Calculated properties

According to r2SCAN, Ga1 Li4 S8 Sc3 (space group R-3m) has a r2SCAN gap without the coupling of 1.12 eV.
At the r2SCAN level, C7H8BNO2 (space group P212121) shows a r2SCAN gap without the coupling of 3.49 eV.
At the r2SCAN level, Be2 Cl5 Cs1 (space group C2) shows a r2SCAN gap without the coupling of 6.61 eV.
At the r2SCAN level, Ag1 Br4 Cu2 Tl1 (space group I222) shows a r2SCAN gap without the coupling of 2.23 eV.
At the r2SCAN level, Ba1 S6 Sn2 Zn1 (space group C2/c) shows a r2SCAN gap without the coupling of 1.73 eV.
According to r2SCAN, Ba1 P1 Rb1 Se4 (space group P21/m) has a r2SCAN gap without the coupling of 1.76 eV.
According to r2SCAN, KZnInCl4 (space group P21/m) has a r2SCAN gap without the coupling of 3.89 eV.
According to r2SCAN, F3 Rb1 (space group P212121) has a r2SCAN gap without the coupling of 2.85 eV.
According to r2SCAN, Br2 Ca1 O2 Pb2 (space group C2/m) has a r2SCAN gap without the coupling of 2.84 eV.
At the r2SCAN level, Ag1 Bi1 Fr2 I6 (space group Fm-3m) shows a r2SCAN gap without the coupling of 1.05 eV.
At the r2SCAN level, Na1 O6 Pa1 Sc2 (space group R3) shows a r2SCAN gap without the coupling of 3.72 eV.
At the r2SCAN level, C4H12N2O13Si6 (space group C2/c) shows a r2SCAN gap without the coupling of 5.69 eV.
According to r2SCAN, At1 Cd1 Te1 (space group C2/m) has a r2SCAN gap without the coupling of 1.16 eV.
According to r2SCAN, Li5 O4 Y1 (space group P2/m) has a r2SCAN gap without the coupling of 4.87 eV.
According to r2SCAN, α-KNO3 (space group Pnma) has a r2SCAN gap without the coupling of 3.51 eV.
At the r2SCAN level, F2 Ga1 (space group C2/c) shows a r2SCAN gap without the coupling of 3.04 eV.
According to r2SCAN, La2(C3H2O6)3·6H2O (space group R32) has a r2SCAN gap without the coupling of 4.52 eV.
At the r2SCAN level, Bi4 O12 Ti3 (space group Cc) shows a r2SCAN gap without the coupling of 2.76 eV. When Bi4 O12 Ti3 (phase not stated) is measured, the band gap is 2.9 eV.
At the r2SCAN level, O4 Ti1 Zn2 (space group C2) shows a r2SCAN gap without the coupling of 2.60 eV. When O4 Ti1 Zn2 (cubic inverse spinel, Fd-3m) is measured, the optical gap is 3.44 eV (direct Tauc plot, phase assigned within multiphase powder, diffuse reflectance Tauc plot).
According to r2SCAN, C4H4O2N2 (space group P21/c) has a r2SCAN gap without the coupling of 2.10 eV.
According to r2SCAN, Ge1 O4 Po1 (space group I41/amd) has a r2SCAN gap without the coupling of 3.73 eV.
At the r2SCAN level, Bi2 K1 O5 Rb3 (space group Cm) shows a r2SCAN gap without the coupling of 3.35 eV.
According to r2SCAN, Ba1 Ge1 Se2 (space group Pmc21) has a r2SCAN gap without the coupling of 1.07 eV.
At the r2SCAN level, Ac2N2Se (space group C2/c) shows a r2SCAN gap without the coupling of 0.97 eV.